## Ge₂Mo₃Si₄ (space group C2, #5)
r²SCAN results
volume: 13.9 Å³ per atom

## CuNbPt₂ (space group Pmmm, #47)
PET-OMat-S (machine-learned potential) results
remark: without LO-TO splitting
highest zone-center phonon frequency: 212 cm⁻¹

## AlLi₂Se₄Tl (space group I4̄, #82), (001)-plane biaxial strain: -3%, cell clamped out of plane
HSE results
calculated smallest direct gap: 2.458 eV

## Pb2SnSTe2 (space group P3m1), +1.6% biaxial strain in the (0001) plane
r²SCAN results
lattice constant a: 4.519 Å
lattice constant c: 10.78 Å
density: 7.147 g/cm³
mean distance to the nearest neighbour: 3.082 Å
shortest distance from Te to its first shell of neighbours: 3.126 Å
strain normal to the (0001) plane: -1.865 %

## CdGeIn₂O₆ (space group R3̄, #148)
r²SCAN results
density: 7.018 g/cm³
mean distance to the nearest neighbour: 1.984 Å
lattice constant a: 5.516 Å
lattice constant c: 13.76 Å
mean distance from the Ge site to its 6 nearest neighbours: 1.906 Å

## Cu₄HfSc₆Zr (space group I4/mmm, #139)
PET-OMat-S (machine-learned potential) results
volume: 19.2 Å³ per atom

## SiZr₂ (space group I4/mcm, #140), +0.8% (001) biaxial strain
HSE results
remark: without LO-TO splitting
highest zone-center phonon frequency: 333 cm⁻¹

## MgHgTe2 (space group C2/m)
GGA-PBEsol results
bulk modulus: 22 GPa

## CaMgSe₂ (space group R3̄m, #166)
TASK results
mean electron effective mass: 0.44 electron masses

## Al₄Hg₃InZn₄ (space group I4mm, #107)
r²SCAN+D3(BJ) results
remark: doubtful
density of states within about 0.4 eV of the Fermi level: 0.295 states/eV per atom

## HgMgSe₂ (space group P2₁/m, #11)
GW (G0W0 from r²SCAN) results
calculated band gap: 1.54 eV

## InGa5Sb6 (space group R3)
rMS-RPBEl results
volume: 30.5 Å³ per atom

## Fe₈Mo (space group I4/mmm, #139)
PET-OMat-S (machine-learned potential) results
elastic constant C44: 102.0 GPa
Poisson's ratio (Hill average): 0.298
longitudinal speed of sound in a polycrystal: 5.764 km/s
transverse speed of sound in a polycrystal: 3.093 km/s
elastic Debye temperature: 449.8 K

## Ge₃Mg₄Sr (space group P4/mmm, #123)
HSE results
density of states within about 0.2 eV of the Fermi level: 0.080 states/eV per atom

## beta-BMo, +3.6% (100) biaxial strain
HSEsol results
lowest optical phonon at the zone centre (negative if imaginary): 184.5 cm⁻¹

## GaAlB2P4 (space group Pm), -1.6% biaxial strain in the (100) plane
MACE-MPA-0 (machine-learned potential) results
energy relative to the unstrained cell: 4.833 meV/atom
mean in-plane stress, positive in tension: -3.089 GPa

## Cd₄HgS₃Te₂ (space group R3m, #160)
Stillinger-Weber (force field) results
remark: without LO-TO splitting
highest zone-center phonon frequency: 353 cm⁻¹

## AgHfS₄Y (space group Imma, #74)
r²SCAN results
hole mass (harmonic mean over directions): 0.439 m_e

## F₃MoO₃Rb₃ (space group R3, #146)
GGA-PBEsol results
volume: 18.8 Å³ per atom

## TiW2Sb (space group P42/mmc)
GGA-PBEsol results
bulk modulus: 223 GPa

## As₄CaMg₅ (space group P3̄m1, #164)
HSE12 results
mean electron effective mass: 0.33 electron masses

## SnSSe (space group I212121)
GGA-PBEsol results
remark: without LO-TO splitting
highest zone-center phonon frequency: 326 cm⁻¹

## Ag₂GeS₄Sr (space group I222, #23)
GGA-PBEsol results
lattice constant a: 6.723 Å
lattice constant b: 6.786 Å
lattice constant c: 7.623 Å
density: 4.815 g/cm³
mean distance to the nearest neighbour: 2.399 Å
experiment: Ag2GeS4Sr (tetragonal, I-42m): density = 4.688 g/cm³ (calculated from X-ray cell)

## Zr2ZnSi (space group P4/mmm)
HSE results
density of states within about 0.2 eV of the Fermi level: 0.695 states/eV per atom
mean Fermi velocity: 4.483 10⁵ m/s

## Br₆GaRb₂Sc (space group R3̄, #148)
vdW-DF3-opt1 results
lowest optical phonon at the zone centre (negative if imaginary): 15.37 cm⁻¹

## Cl₄InK₂Tl (space group P2/m, #10)
PET-OMAD-S (machine-learned potential) results
volume: 31.0 Å³ per atom

## CaO₆Ta₂ (space group C2/m, #12)
GGA-PBEsol results
remark: without LO-TO splitting
highest zone-center phonon frequency: 846 cm⁻¹

## Pb2Sn4Te3Se3 (space group C2/m)
r²SCAN+rVV10 results
remark: doubtful: it includes the strain energy of another functional's geometry
formation energy: -0.42 eV per atom

## Hf2ZrLiN (space group P4/mmm)
LDA results
volume: 16.7 Å³ per atom

## Fe₂In₃Ru (space group P4/mmm, #123)
r²SCAN results
remark: doubtful
elastic constant C11: 144.8 GPa
elastic constant C12: 109.2 GPa
elastic constant C13: 91.38 GPa
elastic constant C33: 182.7 GPa
elastic constant C44: -44.29 GPa

## Hf₃Mo (space group Immm, #71), cell parameters taken from Ti₃Mo
GGA-PBEsol results
density of states within about 0.2 eV of the Fermi level: 1.025 states/eV per atom
mean Fermi velocity: 4.455 10⁵ m/s

## Cd2OSe (space group P3m1), at 1 GPa
GGA-PBEsol results
lowest optical phonon at the zone centre (negative if imaginary): 29.09 cm⁻¹